First-principles data

According to DFT-r2SCAN, S substituting for Si at the (114)[1-10] symmetric tilt grain boundary in C11b MoSi2 (substituting for Si 2.0 Å from the boundary plane, one solute atom per 0.81 nm²) (remark: not checked against measurements) has an impurity segregation energy with respect to a substitutional lattice site in bulk MoSi2 (negative if bound) of -1.03 eV.
At the DFT-PBEsol level, Si_Mo substitutional defect at the coincidence-site interface of tetragonal-phase MoSi2(110) and N-terminated WC-structured TaN(0001) (1 antisite/0.71 nm², 4:9 surface-cell match, twist angle 0.1°, strain in TaN of 2.8% and 2.5%) (remark: not checked against measurements; an idealized interface, with no sites tried inside the TaN) shows a segregation energy at the most stable site, relative to a substitutional site in bulk MoSi2 (negative = favorable segregation) of -4.78 eV.